First-principles data

With r2SCAN on PBEsol geometries, we obtain for rhenium replacing niobium at the pure screw (1/2)⟨111⟩ dislocation in columbium (Nb) (Im-3m) (1/2⟨111⟩ dislocation, line along ⟨111⟩, one defect every 8.5 Å along the dislocation) (remark: this method missed its lab check in other metals; only the best place tried, as it's hardly bound or is repelled) a segregation energy to the dislocation, sign chosen so that positive means attraction of -0.03 eV.